Simulation summary

[GGA-PBEsol] YPb3 in Pm-3m (remark: doubtful): near-Fermi-level density of states (DOS, window half-width ≈ 0.4 eV) = 0.504 states/eV per atom
[HSE] InAl3As4 in P3m1: calculated largest eigenvalue gap in the neighborhood of the Fermi level = 1.839 eV, calculated energy gap between occupied and unoccupied states = 1.839 eV
[r²SCAN] Al2In3N4As(11-20) in #160, 7.0 Å thick film: surface formation energy = 0.97 J m⁻²
[B3LYP] VMo3Te8 in #187, neutral missing Te atom (site 3 of 4), 36-atom supercell: calculated largest eigenvalue gap in the neighborhood of the Fermi level = 0.798 eV, calculated energy gap between occupied and unoccupied states = 0.798 eV, net spin magnetisation per cell = 5 Bohr magnetons, maximum atom-resolved spin moment = 1.378 Bohr magnetons